| Compound | Symmetry | Case | Theory | Result |
|---|---|---|---|---|
| B12SiC | R3m | - | vdW-DF-C09 | ΔH_f 0.01 eV atom⁻¹ |
| FePtNi10 | C2/m | -2.4% uniaxial strain along [010] | PBEsol+SOC | magnetic moment per atom 0.77 μB/atom |